First-principles data

Q: What does r2SCAN+D3(BJ)-ATM give for H2CdO2 in P-3m1 (-0.5% uniaxial strain along [0001])?
A: The frequency of the lowest Γ-point optical mode (negative values denote imaginary frequencies) is 246.3 cm^-1, the relative permittivity εr (electronic contribution, averaged over directions) is 3.243, the direction-averaged n(0) is 1.801 and the birefringence (ne − no) is -0.156.
Experimentally, unstrained H2CdO2 (P-3m1) has a refractive index of 1.802 (at 589 nm, middle principal value).